{"compound": "TaScB4", "space_group": "Pmmm", "system": "neutral scandium-on-tantalum antisite defect (ScTa), (001) biaxial strain ε = -1.5% ({10-10} in hexagonal indices), 24-atom cell, elemental reference states", "method": "MACE-MPA-0 (machine-learned potential)", "ΔE_f [eV]": -0.1}
{"compound": "tungsten(VI) oxide", "space_group": "P4/nmm", "measured": "WO3 (monoclinic, P21/c): formation enthalpy = -842.7 kJ/mol, or -2.184 eV/atom (298 K)", "method": "GGA-PBEsol", "heat of formation [eV per atom]": -2.2}
{"compound": "MoTa6 (001)", "space_group": "C2/m", "system": "slab thickness = 14.5 Å", "method": "r2SCAN meta-GGA", "DOS within ~0.2 eV of E_F [states/eV per atom]": 1.000}
{"compound": "ordered Ta0.25Nb0.75", "space_group": "Fm-3m", "method": "WC", "DOS within ~0.4 eV of E_F [states/eV per atom]": 1.385}
{"compound": "ordered Ga0.6Al0.4As0.6P0.4", "space_group": "Cm", "method": "PET-OMAD-S (machine-learned potential)", "Voigt–Reuss–Hill shear modulus [GPa]": 39.02, "modulus of elasticity (Hill average) [GPa]": 99.02, "highest Gamma-point phonon wavenumber of the calculated cell [1/cm]": 414.9, "ΔH_mix relative to Ga3Al2P5 (Cm) and Ga3Al2As5 (Cm) [meV atom⁻¹]": 6.475}
{"compound": "Al2CuCo (110)", "space_group": "P4/mmm", "system": "slab thickness = 12.2 Å", "method": "GGA-PBEsol", "calculated bandgap energy [eV]": 0.0}
{"compound": "Ba3B6SnGeO16", "space_group": "P1", "method": "MACE-MPA-0 (machine-learned potential)", "v_t (polycrystal) [km/s]": 2.579, "Debye temperature (elastic) [K]": 367.1}
{"compound": "indium bismuthide (001)", "space_group": "P4/nmm", "system": "slab thickness = 4.9 Å", "method": "GGA-PBEsol", "surface formation energy [J m⁻²]": 0.3}